When cubic SnCsCl3 is calculated with the Wannier-Mott model (on r²SCAN's masses and permittivity) (remark: by the Wannier-Mott model), the calculated electron–hole binding energy counted in the optical gap E_opt is 0.03 eV.
When PtRb2C2 (P-3m1) is calculated with the Wannier-Mott model (on r²SCAN's masses and permittivity), the calculated electron–hole binding energy counted in the optical gap E_opt is 0.15 eV.
We ran the Wannier-Mott model (on r²SCAN's masses and permittivity) on YH2Cl (R-3m) and found that its calculated electron–hole binding energy counted in the optical gap E_opt is 0.12 eV.
We ran the Wannier-Mott model (on r²SCAN's masses and permittivity) on ZnKP (P63/mmc) and found that its calculated electron–hole binding energy counted in the optical gap E_opt is 0.04 eV.
When InLu2N3 (P-3m1) is calculated with the Wannier-Mott model (on r²SCAN's masses and permittivity), the calculated electron–hole binding energy counted in the optical gap E_opt is 0.04 eV.
We ran the Wannier-Mott model (on r²SCAN's masses and permittivity) on La2Se3 (P-3m1) and found that its calculated electron–hole binding energy counted in the optical gap E_opt is 0.07 eV.
We ran the Wannier-Mott model (on r²SCAN's masses and permittivity) on olivine-type Mg2SiS4 (Pnma) (remark: by the Wannier-Mott model) and found that its calculated electron–hole binding energy counted in the optical gap E_opt is 0.20 eV.
We ran the Wannier-Mott model (on r²SCAN's masses and permittivity) on Mg2NaPBr2 (P-3m1) (remark: by the Wannier-Mott model) and found that its calculated electron–hole binding energy counted in the optical gap E_opt is 0.15 eV.
We ran the Wannier-Mott model (on r²SCAN's masses and permittivity) on zinc-blende CdS (F-43m) and found that its calculated electron–hole binding energy counted in the optical gap E_opt is 0.05 eV.
When InCl (Cmcm) is calculated with the Wannier-Mott model (on r²SCAN's masses and permittivity), the calculated electron–hole binding energy counted in the optical gap E_opt is 0.08 eV.
We ran the Wannier-Mott model (on r²SCAN's masses and permittivity) on Al7Ga5O18 (P1) (remark: by the Wannier-Mott model) and found that its calculated electron–hole binding energy counted in the optical gap E_opt is 0.38 eV.